DFT results

Cu4IrLa in Cmmm by r²SCAN => mass per unit volume 10.36 g/cm^3, ΔE vs. competing phases -23 meV atom⁻¹, cohesive energy (E_coh) 4.74 eV per atom, DOS at EF 0.30 per eV per atom
AlTlSi2P4 in P-42m by r2SCAN+rVV10 => mass per unit volume 3.14 g/cm^3, ΔE vs. competing phases 368 meV atom⁻¹, cohesive energy (E_coh) 3.68 eV per atom
B2 PtSc by r2SCAN+rVV10 => mass per unit volume 11.37 g/cm^3, ΔE vs. competing phases 11 meV atom⁻¹, cohesive energy (E_coh) 6.46 eV per atom, DOS at EF 0.54 per eV per atom
SrBaSi2O6 in P2_1 by r²SCAN => mass per unit volume 4.14 g/cm^3, ΔE vs. competing phases 30 meV atom⁻¹, cohesive energy (E_coh) 6.25 eV per atom
GaTmO3 in P-3c1 by r²SCAN => mass per unit volume 8.04 g/cm^3, ΔE vs. competing phases 18 meV atom⁻¹
ZrSe2S in P2_1/m by r2SCAN+rVV10 => mass per unit volume 5.13 g/cm^3, ΔE vs. competing phases -22 meV atom⁻¹, cohesive energy (E_coh) 4.95 eV per atom
Ni2CeBaN2 in Pmn2_1 by r²SCAN => mass per unit volume 6.71 g/cm^3, ΔE vs. competing phases 81 meV atom⁻¹, cohesive energy (E_coh) 4.92 eV per atom, DOS at EF 0.63 per eV per atom
LiSr2NI2 in P-3m1 by r2SCAN+rVV10 => mass per unit volume 4.74 g/cm^3, ΔE vs. competing phases 10 meV atom⁻¹, cohesive energy (E_coh) 3.55 eV per atom
Mg4PCl5 in C2/m by r2SCAN+rVV10 => mass per unit volume 2.41 g/cm^3, ΔE vs. competing phases 49 meV atom⁻¹, cohesive energy (E_coh) 3.56 eV per atom
Bi2CsF7 in C2/c by r²SCAN => mass per unit volume 6.50 g/cm^3, ΔE vs. competing phases 5 meV atom⁻¹, cohesive energy (E_coh) 3.85 eV per atom
GdOBr (gadolinium oxide bromide) in P-6m2 by r²SCAN => mass per unit volume 6.93 g/cm^3, ΔE vs. competing phases 226 meV atom⁻¹, cohesive energy (E_coh) 5.68 eV per atom
ThSi2 (thorium disilicide) in P6/mmm by PBE => mass per unit volume 7.79 g/cm^3, ΔE vs. competing phases -125 meV atom⁻¹, cohesive energy (E_coh) 5.75 eV per atom, DOS at EF 0.48 per eV per atom; vs expt.: density = 7.78 g/cm³ (β, hexagonal, theoretical (X-ray) density)